DD-PBE0 on HSE06 geometries run on zinc-blende GaP (space group F-43m), O on P's site next to Si on Ga's site, charge +1, spin 1/2, about Cs symmetry, nucleus: P with 4 Ga at 2.33 to 2.38 Å, 2.33 Å from the atom with the most spin, mean of 2 alike (remark: this charge is never the stable one; the isotropic part lacks core polarization) finished: isotropic ³¹P hyperfine coupling a = 27.5 MHz, axial ³¹P hyperfine coupling b (A∥ = a + 2b) = 9.68 MHz